r2SCAN+rVV10 predicts that NaTlIBr (R3m) has an electrons per atom (filled shells, Tl 6s) of 1.9, a band centre from the valence band top (filled shells, Tl 6s) of -3.96 eV, an electrons per atom (filled shells, Tl 6p) of 0.9, an electrons per atom (filled shells, I 5p) of 5.4, a band centre from the valence band top (filled shells, I 5p) of -1.31 eV and an electrons per atom (filled shells, Br 4p) of 5.6.
DFT-r2SCAN predicts that TaVP (Pnma) has a colour CIELAB (L*) of 79, a colour CIELAB (a*) of 2, a colour CIELAB (b*) of 3 and a colour CIELAB (C*) of 4.
DFT-r2SCAN gives orthorhombic Nb2Zn2Al (Cmmm) a mean interband ε2 from 800 to 2500 nm of 33.
r2SCAN+rVV10 shifted to the HSE06 gap gives rhombohedral RbTlGa2Br8 (R-3) a refractive index at 589 nm (across c) of 1.91 and a refractive index at 589 nm (along c) of 1.89.